Q: What does DFT (r2SCAN) give for MoCr [Pm3̄m]?
A: The mean spins by Hirshfeld partitioning (Cr) is 0.78 μB.

Task: estimate the DFT (r2SCAN) result for Ti2CoNi [Amm2].
Answer: mean spins by Hirshfeld partitioning (Co) 0.55 μB

Q: What does DFT (r2SCAN) give for ZrTaCr [Imma]?
A: The mean spins by Hirshfeld partitioning (Cr) is 2.41 μB.

Task: estimate the DFT (r2SCAN) result for Sc₃Fe [Cmcm].
Answer: mean spins by Hirshfeld partitioning (Fe) 1.77 μB

Q: What does DFT (r2SCAN) give for Sc₂Co₂Ga₃ [C2/m] (remark: The state that began with all its spins parallel has lost its moments, and lies 4.8 meV per spin above this order in r2SCAN, which is far less than parallel spins do in the model. So its spins don't follow the model, and none of these values can be relied on)?
A: The mean spins by Hirshfeld partitioning (Co) is 0.49 μB.

Q: What does DFT (r2SCAN) give for Sc₅Mg₂Co₂Pd [P4/mbm]?
A: The mean spins by Hirshfeld partitioning (Co) is 0.69 μB.

Q: What does DFT (r2SCAN) give for La₂CoPd [Amm2]?
A: The mean spins by Hirshfeld partitioning (Co) is 1.27 μB.

Q: What does DFT (r2SCAN) give for Y₂CoAu [Amm2]?
A: The mean spins by Hirshfeld partitioning (Co) is 1.31 μB.

Task: estimate the DFT (r2SCAN) result for YTa₂Fe₂ [I4/mmm] (remark: The state that began with all its spins parallel has lost its moments, and lies 21 meV per spin above this order in r2SCAN, which is far less than parallel spins do in the model. So its spins don't follow the model, and none of these values can be relied on).
Answer: mean spins by Hirshfeld partitioning (Fe) 1.23 μB

Task: estimate the DFT (r2SCAN) result for Ti₂CrNi [P4/mmm].
Answer: mean spins by Hirshfeld partitioning (Cr) 1.48 μB

Q: What does DFT (r2SCAN) give for Y₆MoSb₂ [P6̄2m]?
A: The mean spins by Hirshfeld partitioning (Mo) is 0.64 μB.

Q: What does DFT (r2SCAN) give for ZrCoRhZn [F4̄3m]?
A: The mean spins by Hirshfeld partitioning (Co) is 1.14 μB.

Q: What does DFT (r2SCAN) give for Ag₆MnCl₁₂ [R3̄]?
A: The mean spins by Hirshfeld partitioning (Mn) is 3.98 μB.

Task: estimate the DFT (r2SCAN) result for Ba8In2Ga [C2/m].
Answer: mean spins by Hirshfeld partitioning (Ga) 0.31 μB

Q: What does DFT (r2SCAN) give for ZrFe [Pm3̄m]?
A: The mean spins by Hirshfeld partitioning (Fe) is 1.39 μB.

Task: estimate the DFT (r2SCAN) result for Hf₂Co₂Cu [Immm].
Answer: mean spins by Hirshfeld partitioning (Co) 0.74 μB